| crystal | space group | system | theory | remark | result |
|---|---|---|---|---|---|
| Pd5AuAs | P4/mmm | - | hybrid DFT (HSE06) | - | density of states within about 0.4 eV of the Fermi energy 0.353 states/eV per atom |
| Mo$_2$VO$_6$ | No. 136 | - | GAM | - | density of states within about 0.4 eV of the Fermi energy 0.518 states/eV per atom; degree of spin polarisation around E$_F$ 35.28 %; largest single-site spin moment (m$_{max}$) 1.431 μB |
| SrHfPt | P4/nmm | Zr substituting for Hf, 1 in 8 | HSEsol | - | density of states within about 0.4 eV of the Fermi energy 0.709 states/eV per atom |
| PtCu$_3$ | No. 221 | ruthenium-on-platinum substitution (RuPt), 1/8 substitution | DFT (PBEsol) | - | density of states within about 0.4 eV of the Fermi energy 0.593 states/eV per atom; degree of spin polarisation around E$_F$ -4.02 %; cell spin magnetic moment 0.935 μB; largest single-site spin moment (m$_{max}$) 0.573 μB |
| Y2ZnGa3 | P3m1 | neutral Y vacancy (site 1 of 2), 24-atom cell | DFT (PBEsol) | doubtful: it relaxed to a cell whose proportions differ from the given one's by over 8% | density of states within about 0.4 eV of the Fermi energy 0.323 states/eV per atom |
| A15 Ta$_3$Sn | - | lanthanum-on-tantalum substitution (LaTa), 1/24 substitution | DFT (LDA) | - | density of states within about 0.4 eV of the Fermi energy 0.970 states/eV per atom |
| Co2Zr2TiGe4 | Cm | - | r2SCAN+rVV10 | - | density of states within about 0.4 eV of the Fermi energy 0.601 states/eV per atom |
| Pd2Au7 | P-31m | In substituting for Au (next to 6 Au and 6 Pd), 1 in 21 | TM | doubtful | density of states within about 0.4 eV of the Fermi energy 0.343 states/eV per atom |
| TiTaCr4 | F-43m | Nb substituting for Ti, 1 in 4 | HSEsol | - | density of states within about 0.4 eV of the Fermi energy 0.442 states/eV per atom |
| NbAgIn$_2$ | No. 123 | magnesium-on-silver substitution (MgAg), 1/8 substitution | r2SCAN+D3(BJ)-ATM | - | density of states within about 0.4 eV of the Fermi energy 0.348 states/eV per atom |
| VRuCoNi | No. 47 | - | DFT (PBEsol) | - | density of states within about 0.4 eV of the Fermi energy 0.960 states/eV per atom; degree of spin polarisation around E$_F$ -1.77 %; largest single-site spin moment (m$_{max}$) 0.561 μB |
| MnFePt$_2$Ni$_{12}$ | No. 123 | - | DFT (PBEsol) | - | density of states within about 0.4 eV of the Fermi energy 1.319 states/eV per atom; degree of spin polarisation around E$_F$ -38.51 %; largest single-site spin moment (m$_{max}$) 3.221 μB |
| V$_4$GaC$_3$ | No. 194 | sulfur-on-carbon substitution ($\mathrm{S_{C}}$) (site 1 of 2), S doping level: 5.56% | DFT (PBEsol) | - | density of states within about 0.4 eV of the Fermi energy 0.459 states/eV per atom |
| ScIrRh$_6$ | No. 225 | - | DFT (r2SCAN) | - | density of states within about 0.4 eV of the Fermi energy 0.859 states/eV per atom |
| ε-iron | - | substitutional cobalt (CoFe), 1/36 substitution | MS0 | - | density of states within about 0.4 eV of the Fermi energy 0.800 states/eV per atom; degree of spin polarisation around E$_F$ -58.68 %; cell spin magnetic moment 96.62 μB; largest single-site spin moment (m$_{max}$) 2.721 μB |
| MgNiSi | I4/mmm | neutral Si vacancy, 30-atom cell | hybrid DFT (HSE06) | - | density of states within about 0.4 eV of the Fermi energy 0.326 states/eV per atom |